Simulation summary

| Formula | Symmetry | Theory | Result |
|---|---|---|---|
| Mn2Co2Ni2InGa | P-4m2 | DFT-r2SCAN | worst-axis ρ0λ 13.8 ×10⁻¹⁶ Ω m²; spin polarisation of the current 88 % |
| Ni2Rh3 | C2/m | DFT-r2SCAN | worst-axis ρ0λ 7.60 ×10⁻¹⁶ Ω m²; spin polarisation of the current -48 % |
| Sr2Ir3AgGa4 | P-4m2 | DFT-r2SCAN | worst-axis ρ0λ 30.0 ×10⁻¹⁶ Ω m² |
| YSb2 | Cmce | r2SCAN+rVV10 | worst-axis ρ0λ 137 ×10⁻¹⁶ Ω m² |
| Mn2Te2Se | R-3m | r2SCAN+rVV10 | worst-axis ρ0λ 43.3 ×10⁻¹⁶ Ω m²; spin polarisation of the current 100 % |
| Y2MgAu4Al3 | P-4m2 | DFT-r2SCAN | worst-axis ρ0λ 20.8 ×10⁻¹⁶ Ω m² |
| CuTaS2 | P63mc | DFT-r2SCAN | worst-axis ρ0λ 751 ×10⁻¹⁶ Ω m² |
| Pu2ZnSi3 | Fmmm | DFT-r2SCAN | worst-axis ρ0λ 45.0 ×10⁻¹⁶ Ω m² |
| Nd2Re3Si5 | P4/mnc | DFT-r2SCAN | worst-axis ρ0λ 94.8 ×10⁻¹⁶ Ω m² |
| Ca3Cu2Ge4 | C2/m | DFT-r2SCAN | worst-axis ρ0λ 47.2 ×10⁻¹⁶ Ω m² |
| ScHfFeCu | P4mm | DFT-r2SCAN | worst-axis ρ0λ 10.4 ×10⁻¹⁶ Ω m²; spin polarisation of the current 34 % |
| Na4NiCr3Se8 | R-3m | DFT-r2SCAN | worst-axis ρ0λ 504 ×10⁻¹⁶ Ω m²; spin polarisation of the current -99 % |
| CaYAg4 | Cmmm | DFT-r2SCAN | worst-axis ρ0λ 15.4 ×10⁻¹⁶ Ω m² |
| Ni7GeSi2 | I4/mmm | DFT-r2SCAN | worst-axis ρ0λ 13.3 ×10⁻¹⁶ Ω m² |
| BaCu2In | R-3m | DFT-r2SCAN | worst-axis ρ0λ 53.4 ×10⁻¹⁶ Ω m² |
| BaRhAuP | P4/nmm | DFT-r2SCAN | worst-axis ρ0λ 52.3 ×10⁻¹⁶ Ω m² |
| Ti2NbC3 | Pnma | DFT-r2SCAN | worst-axis ρ0λ 14.8 ×10⁻¹⁶ Ω m² |
| DyAl2Si2 | P-3m1 | DFT-r2SCAN | worst-axis ρ0λ 103 ×10⁻¹⁶ Ω m² |
| Ta2RuAu | I4/mmm | DFT-r2SCAN | worst-axis ρ0λ 8.94 ×10⁻¹⁶ Ω m² |
| BaCa2Au2 | I4/mmm | DFT-r2SCAN | worst-axis ρ0λ 23.2 ×10⁻¹⁶ Ω m² |
| Zr3Ru | Immm | DFT-r2SCAN | worst-axis ρ0λ 13.7 ×10⁻¹⁶ Ω m² |
| Ca2ScPt3Si4 | P-4m2 | DFT-r2SCAN | worst-axis ρ0λ 26.5 ×10⁻¹⁶ Ω m² |
| B-phase VO2 | - | r2SCAN+U | worst-axis ρ0λ 846 ×10⁻¹⁶ Ω m²; spin polarisation of the current 100 % |
| Y3ScIn12 | P4/mmm | DFT-r2SCAN | worst-axis ρ0λ 12.7 ×10⁻¹⁶ Ω m² |
| Mg2Pt3Ga2 | R-3m | DFT-r2SCAN | worst-axis ρ0λ 125 ×10⁻¹⁶ Ω m² |
| Mg2MnPd9 | P4/mmm | DFT-r2SCAN | worst-axis ρ0λ 12.3 ×10⁻¹⁶ Ω m² |
| LaAu3In7 | R-3c | DFT-r2SCAN | worst-axis ρ0λ 65.8 ×10⁻¹⁶ Ω m² |
| Zr6RuPd | I4/mmm | DFT-r2SCAN | worst-axis ρ0λ 15.8 ×10⁻¹⁶ Ω m² |
| Nb9Pt4Ga | I4/mcm | DFT-r2SCAN | worst-axis ρ0λ 30.3 ×10⁻¹⁶ Ω m² |
| Sr2RhZn3Sn4 | P-4m2 | DFT-r2SCAN | worst-axis ρ0λ 33.4 ×10⁻¹⁶ Ω m² |
| TiZn2Al | P4/mmm | DFT-r2SCAN | worst-axis ρ0λ 18.1 ×10⁻¹⁶ Ω m² |
| Ti4Ru5Sn | P4/mmm | DFT-r2SCAN | worst-axis ρ0λ 320 ×10⁻¹⁶ Ω m² |